DFT results

1. tetragonal CuKCs₄O₂Se (P4/mmm, #123): PBEsol Hill-averaged shear modulus GH 8.08 GPa, E_VRH 21.61 GPa, C11 38.63 GPa, C12 9.99 GPa, C13 13.49 GPa
2. Ta3Ru4Cu (Pmmm), +3% uniaxial strain along [001]: r2SCAN volume per atom 15 Å3/atom
3. hexagonal AlAuLa (P6̄2m, #189), lattice parameters set to LaNiAl values: WC calculated band gap 0.0 eV
4. Cd4BeTe5 (R3m), +1% uniaxial strain along [0001]: AM05 calculated lowest direct band-gap energy E_dir 0.806 eV
5. rhombohedral TlLaS₂ (R3̄m, #166): r2SCAN E_f -1.8 eV per atom
6. tetragonal Zn₂LaSb (P4/mmm, #123): HSE06 volume per atom 24 Å3/atom
7. ScInSb2S6 (R3m), +3% biaxial strain in the (0001) plane: r2SCAN calculated lowest direct band-gap energy E_dir 0.865 eV
8. trigonal Al₄In₂P₃As₃ (P3m1, #156), -1% isotropic strain within the (0001) plane: HSE06 (remark: without LO-TO splitting) maximum zone-center phonon frequency (no LO-TO splitting) 467 1/cm